Al2SiZr3 [Fddd]; DFT-r2SCAN; mean energy of a set of vacancies 2.74 eV
CCo3W3 [Fd-3m]; DFT-r2SCAN; largest atomic moment 1.74 μB; magnetisation 0.69 T; size of the spin polarisation at Fermi level 16 %; lead of parallel spins over the best other order 93 meV per magnetic atom
FeGe2Sc(010) surface [Pbam]; DFT-r2SCAN; surface energy 1.40 J/m2
F12HgLi2Sn2(11-20) surface [R-3]; r2SCAN+rVV10; surface energy 0.56 J/m2